Simulation summary

According to DFT (PBE), trigonal Mg2ZnPAs (P3m1, #156) has an electron effective mass m* of 0.21 m_0. According to DFT (PBEsol), trigonal TiO2 (P3_221, #154) (+0.75% biaxial strain in the (0001) plane) has an electron effective mass m* of 1.15 m_0. In experiments on unstrained TiO2 (anatase, I41/amd), the electron mass is 1 m_e (approximate). According to PBE+D3(BJ), monoclinic GaAl2B3N6 (Cm, #8) has an electron effective mass m* of 0.58 m_0. According to DFT (PBEsol), In3AlN4 (P3m1) (remark: doubtful: the gap is so narrow that the bands may be inverted) has an electron effective mass m* of 0.04 m_0. According to DFT (PBE), trigonal InGa2Al3Sb6 (P31m, #157) (-3.6% uniaxial strain along [0001]) (remark: doubtful: the gap is so narrow that the bands may be inverted) has an electron effective mass m* of 0.11 m_0. At the r2SCAN meta-GGA level, trigonal Mg2Cd4Se3Te3 (P3m1, #156) (on the lattice of Mg2Zn4Se3Te3) shows an electron effective mass m* of 0.16 m_0. According to DFT-LDA, orthorhombic In2SeS (Pnma, #62) has an electron effective mass m* of 0.09 m_0. At the rev-vdW-DF2 level, LiInTe2 (P-4m2) shows an electron effective mass m* of 0.12 m_0. According to DFT (PBE), Ag2LiScBr6 (Fm-3m) (at 6 GPa) has an electron effective mass m* of 0.23 m_0. At the DFT (PBE) level, Pb3S2Se (I4/mmm) shows an electron effective mass m* of 0.15 m_0. According to GLLB-SC, trigonal WMoS2Se2 (P3m1, #156) (+2% uniaxial strain along [11-20], other dimensions held) (remark: doubtful) has an electron effective mass m* of 0.58 m_0. At the optB88-vdW level, NaPO3 (R3m) shows an electron effective mass m* of 0.57 m_0. At the DFT (PBE) level, monoclinic Sn4S5Se3 (Cm, #8) (-1% biaxial strain in the (001) plane) shows an electron effective mass m* of 0.39 m_0. According to r2SCAN meta-GGA, cubic GeSiO4 (F-43m, #216) (at 5 GPa) has an electron effective mass m* of 0.53 m_0. According to DFT (PBEsol), YScAlN3 (Imm2) (+3.6% biaxial strain in the (001) plane) has an electron effective mass m* of 0.31 m_0. According to mBJ, monoclinic WO3 (P2_1/c, #14) (+3% biaxial strain in the (001) plane) (remark: doubtful) has an electron effective mass m* of 0.48 m_0. In experiments on unstrained WO3 (P21/c), the electron mass is 0.9 m_e (298 K, approximate value). According to r2SCAN meta-GGA, hexagonal Ba3SrTa2O9 (P6_3/mmc, #194) (-2.4% biaxial strain in the (10-10) plane, other dimensions held) has an electron effective mass m* of 1.18 m_0. According to DFT-LDA, tetragonal Na2TaNbO6 (P4/mmm, #123) (remark: doubtful) has an electron effective mass m* of 0.38 m_0. According to DFT-LDA, InAlP2 (R3m) (+2.4% uniaxial strain along [11-20], other dimensions held) has an electron effective mass m* of 0.37 m_0. According to r2SCAN meta-GGA, Ba6SiGeO10 (I-42m) (-0.5% biaxial strain in the (110) plane) has an electron effective mass m* of 0.60 m_0. According to RPBE, rhombohedral Mg2TiGeO6 (R3, #146) (+3.6% biaxial strain in the (0001) plane, other dimensions held) (remark: doubtful) has an electron effective mass m* of 1.12 m_0. According to r2SCAN meta-GGA, Ruddlesden-Popper Sr2MnO4 (-2% uniaxial strain along [110]) (remark: doubtful) has an electron effective mass m* of 0.38 m_0. At the r2SCAN meta-GGA level, rhombohedral SrAl2TiO6 (R32, #155) (at 2.5 GPa) (remark: doubtful) shows an electron effective mass m* of 1.66 m_0. According to r2SCAN meta-GGA, Sn2SiN4 (Fd-3m) has an electron effective mass m* of 0.21 m_0. At the DFT (PBEsol) level, monoclinic Sc2GaIn3N6 (Cm, #8) (-3% biaxial strain in the (100) plane, other dimensions held) (remark: doubtful) shows an electron effective mass m* of 0.60 m_0. At the DFT (PBEsol) level, orthorhombic Zn5SSe3Te (Imm2, #44) (+3% biaxial strain in the (001) plane, other dimensions held) shows an electron effective mass m* of 0.08 m_0. According to DFT (PBEsol), monoclinic TaSbO5 (P2/m, #10) has an electron effective mass m* of 0.42 m_0. According to DFT-LDA, trigonal Al3SbAs2 (P3m1, #156) (remark: doubtful) has an electron effective mass m* of 0.34 m_0. At the DFT (PBE) level, tetragonal Pb2HfTiO6 (P4mm, #99) (remark: doubtful) shows an electron effective mass m* of 0.97 m_0. At the r2SCAN meta-GGA level, tetragonal KAgO (I4/mmm, #139) shows an electron effective mass m* of 0.62 m_0. According to DFT (PBEsol), Mg2Zn3O5 (Imm2) (-2.25% biaxial strain in the (001) plane) has an electron effective mass m* of 0.24 m_0. According to PBEsol+D3, orthorhombic SiSe2 (Ibam) (-0.75% biaxial strain in the (001) plane) (remark: doubtful: it relaxed to a cell whose proportions differ from the given one's by over 8%) has an electron effective mass m* of 0.47 m_0.